First-principles data

## ordered Ge2.5Si0.5N4 (space group F-43m), -3% biaxial strain in the (001) plane
PET-OMat-S (machine-learned potential) results
ΔE vs. the undeformed cell: 25.16 meV per atom
direction-averaged in-plane stress σ_ip (positive for tension): -14.37 GPa

## ordered Mg0.5Zn0.5O (space group P3m1), +3% biaxial strain in the (0001) plane, other dimensions held
rigid-ion Morse (force field) results
ΔE vs. the undeformed cell: 19.39 meV per atom
direction-averaged in-plane stress σ_ip (positive for tension): 8.132 GPa

## ScCu3In2O6 (space group C2/m), -1.5% uniaxial strain along [100]
MACE-MPA-0 (machine-learned potential) results
ΔE vs. the undeformed cell: 1.632 meV per atom
uniaxial tensile stress (negative in compression): -2.438 GPa

## wurtzite CdSe, -0.8% biaxial strain in the (11-20) plane
PBE+D3(BJ) results
ΔE vs. the undeformed cell: 0.715 meV per atom
direction-averaged in-plane stress σ_ip (positive for tension): -0.491 GPa